Simulation summary

Formula  Case  Method  Remark  Total electron impact ionisation cross-section at 8 eV [Å²]  Total electron impact ionisation cross-section at 10 eV [Å²]  Total electron impact ionisation cross-section at 12 eV [Å²]  Total electron impact ionisation cross-section at 15 eV [Å²]  Total electron impact ionisation cross-section at 20 eV [Å²]  Total electron impact ionisation cross-section at 30 eV [Å²]
gaseous Mo(NtBu)2H  name: bis(tert-butylimido)hydridomolybdenum  binary-encounter-Bethe (BEB) theory on Hartree-Fock orbitals with an ωB97M-V threshold  not checked against measurements; Hartree-Fock's electronic state may differ from DFT's  0.133  0.503  1.21  3.60  9.98  19.5
gaseous HfCpBr2  name: dibromo(cyclopentadienyl)hafnium  binary-encounter-Bethe (BEB) theory on Hartree-Fock orbitals with an ωB97M-V threshold  not checked against measurements; Hartree-Fock's electronic state may differ from DFT's  0.224  0.598  1.78  5.00  10.1  16.8
gaseous YMe  name: methylyttrium  binary-encounter-Bethe (BEB) theory on Hartree-Fock orbitals with an ωB97M-V threshold  not checked against measurements; Hartree-Fock's electronic state may differ from DFT's  1.51  2.89  4.14  5.58  7.46  9.15
gaseous Zr(NH2)(NMe2)2  name: amidobis(dimethylamido)zirconium  binary-encounter-Bethe (BEB) theory on Hartree-Fock orbitals with an ωB97M-V threshold  not checked against measurements; Hartree-Fock's electronic state may differ from DFT's  0.843  1.58  2.74  4.89  9.56  16.4
gaseous Mg(OAc)  name: (acetato)magnesium  binary-encounter-Bethe (BEB) theory on Hartree-Fock orbitals with an ωB97M-V threshold  not checked against measurements  0.426  1.05  1.53  2.32  4.03  6.71
gaseous Ir(chd)  name: (1,3-cyclohexadiene)iridium  binary-encounter-Bethe (BEB) theory on Hartree-Fock orbitals with an ωB97M-V threshold  not checked against measurements; Hartree-Fock's electronic state may differ from DFT's  0.550  1.15  2.39  4.70  8.89  14.9
gaseous Ir(NH3)  name: ammineiridium  binary-encounter-Bethe (BEB) theory on Hartree-Fock orbitals with an ωB97M-V threshold  not checked against measurements; Hartree-Fock's electronic state may differ from DFT's  0.380  1.34  2.66  4.33  6.40  9.02
gaseous Ir(hfac)  name: (hexafluoroacetylacetonato)iridium  binary-encounter-Bethe (BEB) theory on Hartree-Fock orbitals with an ωB97M-V threshold  not checked against measurements; Hartree-Fock's electronic state may differ from DFT's  0.0223  0.479  1.37  2.85  5.49  11.4
gaseous BCl2(NMe3)  name: dichloro(trimethylamine)boron  binary-encounter-Bethe (BEB) theory on Hartree-Fock orbitals with an ωB97M-V threshold  not checked against measurements  0.416  0.826  1.32  3.00  6.87  12.7
gaseous Ir(MeCp)(CO)  name: carbonyl(methylcyclopentadienyl)iridium  binary-encounter-Bethe (BEB) theory on Hartree-Fock orbitals with an ωB97M-V threshold  not checked against measurements; Hartree-Fock's electronic state may differ from DFT's; a ground state's spin is unsure  0.203  0.841  1.88  3.80  7.86  14.3
gaseous GeEt2  name: diethylgermanium  binary-encounter-Bethe (BEB) theory on Hartree-Fock orbitals with an ωB97M-V threshold  not checked against measurements  0.00566  0.649  1.46  2.97  6.41  11.2
gaseous Ta(NtBu)Br  name: bromo(tert-butylimido)tantalum  binary-encounter-Bethe (BEB) theory on Hartree-Fock orbitals with an ωB97M-V threshold  not checked against measurements; Hartree-Fock's electronic state may differ from DFT's; a ground state's spin is unsure; spin-contaminated  0.288  0.964  1.91  4.46  9.43  16.0
gaseous α-terpinene  name: 1-isopropyl-4-methyl-1,3-cyclohexadiene  binary-encounter-Bethe (BEB) theory on Hartree-Fock orbitals with an ωB97M-V threshold  not checked against measurements  0.123  0.665  1.27  3.17  8.26  16.0
gaseous Hacnac  name: 4-methylamino-3-penten-2-one  binary-encounter-Bethe (BEB) theory on Hartree-Fock orbitals with an ωB97M-V threshold  not checked against measurements  0.0384  0.482  0.993  2.08  5.43  11.0